Computed values

DFT (r2SCAN) predicts that Ba4CoNi3Ga8 in Cm has an average distance d_avg from Ni to the 6 nearest atoms of 2.475 angstrom and an average distance d_avg from Co to the 6 nearest atoms of 2.455 angstrom.
r2SCAN+rVV10 gives RhMnNi2Se8 in C2/m (remark: not the ground state) an average distance d_avg from Ni to the 6 nearest atoms of 2.395 angstrom and an average distance d_avg from Mn to the 6 nearest atoms of 2.475 angstrom.
DFT (r2SCAN) predicts that NiMo3Al2B4 in Cm has an average distance d_avg from Ni to the 6 nearest atoms of 2.276 angstrom and an average distance d_avg from Mo to the 6 nearest atoms of 2.303 angstrom.
DFT-PBEsol gives Ta2Nb2Cr6CoNi in P2/m an average distance d_avg from Ni to the 6 nearest atoms of 2.468 angstrom.
DFT (r2SCAN) predicts that Mg4Zn2CoNiF16 in P-1 has an average distance d_avg from Ni to the 6 nearest atoms of 2.010 angstrom.
DFT (r2SCAN) predicts that NiRu7Si12 in C222 has an average distance d_avg from Ni to the 6 nearest atoms of 2.379 angstrom.
DFT-PBEsol predicts that Mn2NiPtS4O16 in C2/m has an average distance d_avg from Ni to the 6 nearest atoms of 2.067 angstrom and an average distance d_avg from Pt to the 6 nearest atoms of 2.192 angstrom.